Calculated properties

Within DFT (PBEsol), KLuSe2 (P-3m1) is found to have a V/N of 27.4 Å^3/atom.
rhombohedral Cu$_{3}$Pd$_{4}$ (R3, rhombohedral) was studied in DFT (PBEsol), where its V/N equals 13.3 Å^3/atom.
trigonal MgLiNaSe$_{2}$ (P3m1, trigonal) was studied in DFT (PBEsol), where its V/N equals 21.9 Å^3/atom.
Na3H2F (Immm) was studied in PET-MAD-S 1.6 (machine-learned potential), where its V/N equals 12.9 Å^3/atom.
Within SCAN+rVV10, monoclinic MgGeP$_{2}$O$_{8}$ (C2/m, monoclinic) is found to have a V/N of 10.2 Å^3/atom.
Within DFT-LDA, trigonal Zn$_{2}$Mg$_{2}$S$_{3}$Se (P3m1, trigonal) (under uniaxial strain of -1% in the [11$\bar{2}$0] direction) is found to have a V/N of 21.0 Å^3/atom.
In3GaP3Sb (R3m) was studied in MACE-MPA-0 (machine-learned potential), where its V/N equals 27.3 Å^3/atom.
rhombohedral SnGe$_{3}$ (R$\bar{3}$m, rhombohedral) was studied in MACE-MPA-0 (machine-learned potential), where its V/N equals 26.2 Å^3/atom.
Within DFT-LDA, hexagonal Sn$_{2}$Al$_{3}$RhLa$_{3}$ (P$\bar{6}$2m, hexagonal) is found to have a V/N of 23.4 Å^3/atom.
rhombohedral SnGe$_{3}$Si$_{6}$ (R3m, rhombohedral) (-1.2% isotropic strain within the (0001) plane) was studied in r2SCAN+SOC, where its V/N equals 21.8 Å^3/atom.
monoclinic PbCa$_{2}$SrSe$_{4}$ (P2/m, monoclinic) was studied in AM05, where its V/N equals 27.6 Å^3/atom.
monoclinic Nb$_{4}$CN$_{3}$ (P2/m, monoclinic) was studied in hybrid DFT (HSE06), where its V/N equals 10.6 Å^3/atom.
Within DFT-LDA, RhP (P63/mmc) is found to have a V/N of 14.0 Å^3/atom.
hexagonal InMo$_{2}$C (P$\bar{6}$m2, hexagonal) was studied in BLYP, where its V/N equals 15.3 Å^3/atom.
trigonal ZnCd$_{3}$S$_{2}$Te$_{2}$ (P3m1, trigonal) (P = 3 GPa) was studied in optB88-vdW+U, where its V/N equals 27.3 Å^3/atom.
Within hybrid DFT (HSE06), tetragonal Ga$_{3}$CuAs$_{2}$Se$_{2}$ (P$\bar{4}$m2, tetragonal) (P = 1.5 GPa) is found to have a V/N of 22.1 Å^3/atom.